1. MgH6Cu3O6Cl2 (space group P-3m1), neutral Cl interstitial, 36-atom cell: DFT-r2SCAN maximum displacement of a host atom from its unrelaxed position 0.162 Å
2. In₂GaAl₃As₆ (space group P31m), neutral H interstitial, simulation box of 36 atoms: DFT-r2SCAN maximum displacement of a host atom from its unrelaxed position 0.490 Å
3. Ti3VC2 (space group P63/mmc), neutral V-on-Ti antisite (6-fold site), 48-atom cell: DFT-r2SCAN (remark: doubtful: the cells may differ in a second way, such as a distortion that only some of them made, so their differences needn't come from the stated change) maximum displacement of a host atom from its unrelaxed position 0.204 Å
4. SrPdPO5 (space group C2/c), neutral Li interstitial, 32-atom cell: DFT-r2SCAN maximum displacement of a host atom from its unrelaxed position 0.168 Å
5. AlVO₄ (space group P2/c), neutral Li interstitial, simulation box of 24 atoms: DFT-HSE06 maximum displacement of a host atom from its unrelaxed position 0.200 Å
6. AgGeAsO₅ (space group C2/c), neutral O monovacancy (site 2 of 3), simulation box of 32 atoms: DFT-r2SCAN maximum displacement of a host atom from its unrelaxed position 0.360 Å
7. La₂IrRh₃Ga₄ (space group P-4m2), neutral N interstitial, simulation box of 30 atoms: DFT-r2SCAN maximum displacement of a host atom from its unrelaxed position 0.334 Å
8. Ca₃Ir₄Ge₄ (space group I-43m), neutral B interstitial, simulation box of 33 atoms: DFT-r2SCAN maximum displacement of a host atom from its unrelaxed position 0.847 Å
9. GdAuCu4 (space group F-43m), neutral C interstitial, 24-atom cell: DFT-PBEsol maximum displacement of a host atom from its unrelaxed position 0.379 Å
10. Ga₃AlN₃P (space group Pm), neutral Ga monovacancy (site 3 of 3), simulation box of 32 atoms: DFT-r2SCAN maximum displacement of a host atom from its unrelaxed position 0.550 Å
11. La6AsP2Te3 (space group P-1), neutral P interstitial, 36-atom cell: DFT-r2SCAN maximum displacement of a host atom from its unrelaxed position 1.015 Å
12. Sr3NiAl3Ge2 (space group P31m), neutral Al interstitial, 27-atom cell: DFT-r2SCAN maximum displacement of a host atom from its unrelaxed position 0.779 Å
13. SrAl₂S₄ (space group Cccm), neutral O interstitial, simulation box of 28 atoms: DFT-r2SCAN maximum displacement of a host atom from its unrelaxed position 0.615 Å
14. BaZnBiSb (space group C2/m), neutral C interstitial, simulation box of 32 atoms: DFT-r2SCAN maximum displacement of a host atom from its unrelaxed position 0.263 Å
15. 2H-NbTe₂ (space group P6₃/mmc), neutral Te interstitial, simulation box of 24 atoms: r2SCAN+D3(BJ) maximum displacement of a host atom from its unrelaxed position 0.316 Å
16. LaPdGaN (space group P4/nmm), neutral Ga monovacancy, simulation box of 32 atoms: DFT-r2SCAN maximum displacement of a host atom from its unrelaxed position 0.100 Å
17. Sr₅InGa₅ (space group P-6m2), neutral Ga interstitial, simulation box of 33 atoms: DFT-PBEsol maximum displacement of a host atom from its unrelaxed position 0.650 Å
18. Sr₂FeAs₂O₆ (space group C2/m), neutral O interstitial, simulation box of 33 atoms: DFT-PBEsol maximum displacement of a host atom from its unrelaxed position 0.520 Å
19. LiSrCuF6 (space group P312), neutral He interstitial, 27-atom cell: DFT-HSE06 maximum displacement of a host atom from its unrelaxed position 0.040 Å
20. Sr₅Zn₆ (space group Cmmm), neutral Zn monovacancy (site 1 of 3), simulation box of 33 atoms: DFT-r2SCAN maximum displacement of a host atom from its unrelaxed position 0.183 Å
21. Ca₃Cu₂O₄Br₂ (space group I4/mmm), neutral Ca interstitial, simulation box of 33 atoms: r2SCAN+D3(BJ) maximum displacement of a host atom from its unrelaxed position 2.349 Å
22. V₂Al (space group I4/mmm), neutral B interstitial, simulation box of 27 atoms: DFT-r2SCAN maximum displacement of a host atom from its unrelaxed position 0.429 Å
23. Cu6BiO8 (space group Fm-3m), neutral Bi interstitial, 30-atom cell: DFT-r2SCAN maximum displacement of a host atom from its unrelaxed position 0.048 Å
24. LaNi2GeN (space group C2/c), neutral Ni vacancy, 30-atom cell: DFT-r2SCAN maximum displacement of a host atom from its unrelaxed position 0.227 Å
25. Ba₃MgTaNbO₉ (space group P3m1), neutral Nb interstitial, simulation box of 30 atoms: DFT-r2SCAN maximum displacement of a host atom from its unrelaxed position 0.670 Å
26. AuAg₄In₇ (space group Amm2), neutral Au interstitial, simulation box of 24 atoms: DFT-r2SCAN maximum displacement of a host atom from its unrelaxed position 0.620 Å
27. CaCu₂In (space group Pmma), neutral O interstitial, simulation box of 32 atoms: DFT-r2SCAN maximum displacement of a host atom from its unrelaxed position 0.254 Å
28. monoclinic CoGeO₃, neutral O monovacancy (site 2 of 3), simulation box of 40 atoms: DFT-HSE06 maximum displacement of a host atom from its unrelaxed position 0.261 Å
29. Ti₄MoC₄N (space group R-3m), neutral N interstitial, simulation box of 40 atoms: DFT-r2SCAN maximum displacement of a host atom from its unrelaxed position 0.514 Å
30. WMo₁₅ (space group Cmmm), neutral H interstitial, simulation box of 32 atoms: DFT-r2SCAN maximum displacement of a host atom from its unrelaxed position 0.079 Å
31. SrCaTe₄ (space group P4/nbm), neutral Ca-on-Te antisite, simulation box of 24 atoms: DFT-r2SCAN maximum displacement of a host atom from its unrelaxed position 0.612 Å
32. CaCu₂Al (space group R-3m), neutral Cu interstitial, simulation box of 32 atoms: DFT-r2SCAN maximum displacement of a host atom from its unrelaxed position 0.516 Å